DFT results

## InAl4P3Bi2 (R3m)
AK13 results
me*: 0.18 m₀

## SnPb4Te5 (I4/mmm)
DFT (PBEsol) results
me*: 0.12 m₀